Simulation summary

## rhombohedral Ta2BSe2 in R-3m, rhombohedral
r²SCAN+D4 results
degree of current spin polarization (negative when minority-spin dominated): 0.0 %
RMS Fermi velocity v_F,rms: 3.98 10⁵ m/s
minimum directional plasma frequency: 2.88 eV
largest principal plasma frequency: 4.01 eV
ρλ figure of merit: 19.3 10⁻¹⁶ Ω m²
ρ_0λ along the optimal transport axis: 13.6 10⁻¹⁶ Ω m²

## hexagonal MoTeSe2 in P-6m2, hexagonal
r²SCAN+rVV10 results
degree of current spin polarization (negative when minority-spin dominated): 0.0 %
RMS Fermi velocity v_F,rms: 6.87 10⁵ m/s
minimum directional plasma frequency: 0.79 eV
ρλ figure of merit: 18.1 10⁻¹⁶ Ω m²
ρ_0λ along the optimal transport axis: 12.5 10⁻¹⁶ Ω m²
resistivity–mean free path product along the least favorable axis: 173.5 10⁻¹⁶ Ω m²

## hexagonal La2Ge2I in P6_3/mmc, hexagonal
r²SCAN+rVV10 results
degree of current spin polarization (negative when minority-spin dominated): 0.0 %
RMS Fermi velocity v_F,rms: 6.04 10⁵ m/s
minimum directional plasma frequency: 1.89 eV
ρλ figure of merit: 29.3 10⁻¹⁶ Ω m²
ρ_0λ along the optimal transport axis: 21.9 10⁻¹⁶ Ω m²
resistivity–mean free path product along the least favorable axis: 88.9 10⁻¹⁶ Ω m²

## cubic ordered Ba0.5Sr0.5 in Pm-3m, cubic
DFT-r2SCAN results
degree of current spin polarization (negative when minority-spin dominated): 0.0 %

## ScVNi6 in P63/mmc
DFT-r2SCAN results
degree of current spin polarization (negative when minority-spin dominated): 9 %
minimum directional plasma frequency: 1.44 eV
largest principal plasma frequency: 2.60 eV
ρλ figure of merit: 34.3 10⁻¹⁶ Ω m²
ρ_0λ along the optimal transport axis: 27.0 10⁻¹⁶ Ω m²
resistivity–mean free path product along the least favorable axis: 74.6 10⁻¹⁶ Ω m²

## trigonal Ni2PaBaP2 in P-3m1, trigonal
DFT-r2SCAN results
degree of current spin polarization (negative when minority-spin dominated): 0.0 %
minimum directional plasma frequency: 1.41 eV
largest principal plasma frequency: 2.07 eV
ρλ figure of merit: 30.0 10⁻¹⁶ Ω m²
ρ_0λ along the optimal transport axis: 25.5 10⁻¹⁶ Ω m²
resistivity–mean free path product along the least favorable axis: 46.0 10⁻¹⁶ Ω m²

## tetragonal Be8Ni4Zr in I4/mmm, tetragonal
DFT-PBE results
degree of current spin polarization (negative when minority-spin dominated): 0.0 %
plasma energy ratio max(ħω_p)/min(ħω_p): 1.19

## orthorhombic BaLiGe2 in Pnma, orthorhombic
DFT-r2SCAN results
degree of current spin polarization (negative when minority-spin dominated): 0.0 %
minimum directional plasma frequency: 1.23 eV
largest principal plasma frequency: 3.41 eV
ρλ figure of merit: 32.5 10⁻¹⁶ Ω m²
ρ_0λ along the optimal transport axis: 15.3 10⁻¹⁶ Ω m²
resistivity–mean free path product along the least favorable axis: 104.0 10⁻¹⁶ Ω m²

## NiAs-type ScTe in P6_3/mmc, hexagonal
r²SCAN+rVV10 results
degree of current spin polarization (negative when minority-spin dominated): 0.0 %

## Zr3Ga2 in P4/mbm
DFT-r2SCAN results
degree of current spin polarization (negative when minority-spin dominated): 0.0 %
minimum directional plasma frequency: 2.08 eV
largest principal plasma frequency: 2.46 eV
ρλ figure of merit: 24.4 10⁻¹⁶ Ω m²
ρ_0λ along the optimal transport axis: 21.9 10⁻¹⁶ Ω m²
resistivity–mean free path product along the least favorable axis: 31.8 10⁻¹⁶ Ω m²

## orthorhombic Bi8Ni8SI2 in Pmmn, orthorhombic
r²SCAN+rVV10 results
degree of current spin polarization (negative when minority-spin dominated): 0.0 %
RMS Fermi velocity v_F,rms: 2.83 10⁵ m/s
minimum directional plasma frequency: 0.70 eV
ρλ figure of merit: 36.3 10⁻¹⁶ Ω m²
ρ_0λ along the optimal transport axis: 13.7 10⁻¹⁶ Ω m²
resistivity–mean free path product along the least favorable axis: 227.4 10⁻¹⁶ Ω m²

## monoclinic La6B2C3Br3 in P2/m, monoclinic
DFT-r2SCAN results
degree of current spin polarization (negative when minority-spin dominated): 0.0 %
minimum directional plasma frequency: 0.66 eV
largest principal plasma frequency: 3.15 eV
ρλ figure of merit: 43.2 10⁻¹⁶ Ω m²
ρ_0λ along the optimal transport axis: 22.7 10⁻¹⁶ Ω m²
resistivity–mean free path product along the least favorable axis: 288.8 10⁻¹⁶ Ω m²